Within HSE06 hybrid DFT, the (110) face of ordered ZnTe0.25Se0.75 in P-43m (terminated by Zn2TeSe over Zn2Se2, from the bulk band edges) is found to have an ionisation energy of 6.09 eV.
Sc4BiS2 in Cmcm was studied in r2SCAN meta-GGA, where its volume per atom equals 20.9 Å³ per atom.
The (111) surface of sulvanite-type Cu3TaS4 in P-43m (ending in Ta over 3 S and, on the other side, ending in 3 Cu over S) was studied in r2SCAN meta-GGA, where its avg. surface energy γs equals 0.74 J/m^2 and its mean tensile surface stress averaged over in-plane directions equals 0.4 N/m.
Oxygen on the nitrogen site (ON) in calcium azide (Ca(N3)2) in Fddd (site 32h at 0.03 0.31 1.0, in equilibrium with the phases into which the crystal would decompose) was studied in r²SCAN with HSE06 band edges, where its defect formation energy at the valence band maximum (q = +1) equals 2.05 eV, its defect formation energy at the valence band maximum (q = 0) equals 3.85 eV, its defect formation energy at the valence band maximum (q = -1) equals 6.40 eV and its defect formation energy at the valence band maximum (q = -2) equals 11.45 eV.